DFT results

| crystal | space group | system | theory | remark | result |
|---|---|---|---|---|---|
| Y₂Ir₃Ga | R-3m, rhombohedral | - | PBEsol | - | ΔHf -0.8 eV atom⁻¹ |
| CrFeIr₂ | Pmm2, orthorhombic | 1 + 1 superlattice | TM | doubtful: it includes the strain energy of another functional's geometry | ΔHf -0.1 eV atom⁻¹ |
| TaNbAu6Zn4 | P4/mmm | 2 + 2 superlattice | r2SCAN | - | density of electronic states g(E) within roughly 0.4 eV on either side of the Fermi level 0.385 states/eV per atom |
| TiRh₄ZnCdAl | P4mm, tetragonal | 2 + 2 superlattice | PBEsol | - | volume 14 A^3/atom |
| ZrNb2Cd | P42/mmc | - | SevenNet-l3i5 (machine-learned potential) | - | bulk modulus B 144 GPa |
| TiTaCu | P4/nmm, tetragonal | - | EAM (force field) | - | volume 16 A^3/atom |
| Mo₂Ni₃Pt₃ | R-3m, rhombohedral | 1 + 1 superlattice | vdW-DF-cx | - | theoretical VBM–CBM gap 0.0 eV |
| ordered ZnSnP₀.₅Sb₀.₅Bi | P1, triclinic | - | PBEsol | - | density of electronic states g(E) within roughly 0.4 eV on either side of the Fermi level 0.098 states/eV per atom |
| RhAuIn₄ | P4/mmm, tetragonal | - | PET-MAD-S 1.6 (machine-learned potential) | - | ΔHf -0.4 eV atom⁻¹ |
| Eu2Li2Te2HF | P21/m | 2 + 2 superlattice | PBEsol | - | Debye temperature from elastic constants 253.3 K |
| Th2SnPbS6 | P-1 | 2 + 2 superlattice | HSE06 | - | volume 25 A^3/atom |
| NaSrHgBi | F-43m, cubic | - | PBEsol | doubtful | directional harmonic mean hole mass ⟨1/mh*⟩⁻¹ 0.259 m₀ |
| TiSiO₄ | I4₁md, tetragonal | - | LDA | - | directional harmonic mean hole mass ⟨1/mh*⟩⁻¹ 1.544 m₀ |
| CdGeN₂ | I-42d, tetragonal | - | LAK | - | volume 14 A^3/atom |
| TiNbC | P3m1, trigonal | 1 + 1 superlattice | MACE-MPA-0 (machine-learned potential) | - | bulk modulus B 179 GPa |
| Rb₂ZrI₆ | Fm-3m, cubic | - | HSE06 | - | volume 45 A^3/atom |
| ordered CsBa₀.₅Sr₀.₅Sb | Pccm, orthorhombic | 1 + 1 superlattice | HSE06 | - | volume 51 A^3/atom |
| HfAuIn | F-43m, cubic | - | HSE12 | - | directional harmonic mean hole mass ⟨1/mh*⟩⁻¹ 0.486 m₀ |
| ordered Ta₁.₅Nb₁.₅Pt | R-3, rhombohedral | 2 + 2 superlattice | r2SCAN | - | ΔHf -0.5 eV atom⁻¹ |
| Rb2Cu2SSe | Amm2 | - | HSE06 | - | theoretical VBM–CBM gap 2.7 eV |
| MnIrPt₂ | P4/mmm, tetragonal | - | PBEsol | not the ground state | a 3.813 Å; lattice parameter c 3.887 Å; volumetric mass density 18.72 g cm⁻³; mean nearest-neighbor separation 2.697 Å; average distance d_avg from Ir to the 12 nearest atoms 2.714 Å |
| ordered CsCdP₀.₅Sb₀.₅ | P4mm, tetragonal | - | PBEsol | - | density of electronic states g(E) within roughly 0.4 eV on either side of the Fermi level 0.095 states/eV per atom |
| Er₂SbSe | R-3m, rhombohedral | - | r2SCAN | doubtful: the cells may be in different spin or electronic states, so their differences needn't come from the stated change | magnetic moment per atom 1.3 μ_B/atom |
| NbMoB₄ | P6/mmm, hexagonal | 2 + 2 superlattice | PBEsol | - | ΔHf -0.6 eV atom⁻¹ |
| HfZrTiN | Cm | 1 + 1 superlattice | r2SCAN | - | ΔHf -1.0 eV atom⁻¹ |
| SrRhNiBi₂ | P4/nmm, tetragonal | - | r2SCAN | - | volume 23 A^3/atom |
| Ta₂Ti₂WRu₃ | P4/mmm, tetragonal | 4 + 4 superlattice | PET-MAD-S 1.6 (machine-learned potential) | - | volume 16 A^3/atom |
| FrCsPtH₂ | P4/mmm, tetragonal | 2 + 2 superlattice | vdW-DF2 | - | electron effective mass m* 0.43 m₀ |
| IrPtSi2 | P21/c | 2 + 2 superlattice | HSEsol | - | volume 14 A^3/atom |
| SrCaAgMg | Pm, monoclinic | 1 + 1 superlattice | r²SCAN+D3(BJ) | - | ΔHf -0.1 eV atom⁻¹ |
| Sb | I4₁/amd, tetragonal | - | r2SCAN | - | density of electronic states g(E) within roughly 0.4 eV on either side of the Fermi level 0.530 states/eV per atom |
| GeBr₂ | P-3m1, trigonal | - | LDA | - | theoretical VBM–CBM gap 2.0 eV |